Computed values

| formula | symmetry | functional | formation enthalpy [eV per atom] |
|---|---|---|---|
| Ti4NbC4 | I4/m | LDA | -0.9 |
| ordered Sr0.5Ca0.5I0.25Br1.75 | Cm | rVV10 | -2.3 |
| Zr2RuHg | P4/mmm | LDA | -0.5 |
| ZrTa3C4 | I4/mmm | HSE06 | -0.8 |
| ordered In0.5Al0.5YN2 | I-4 | vdW-DF3-opt2 | -1.1 |
| Ba2CoAl | R3m | r²SCAN+rVV10 | 0.1 |
| In3Al2NP4 | R3m | PBEsol | -0.3 |
| α-TiPd | - | PBEsol | -0.6 |
| TiNbPd4 | Pmmm | r2SCAN | -0.5 |
| Y6Al5InO18 | Cm | PBEsol | -3.2 |
| half-Heusler ZrPtPb | - | MS2 | -0.8 |
| LaZnGa | P4/nmm | PBEsol | -0.4 |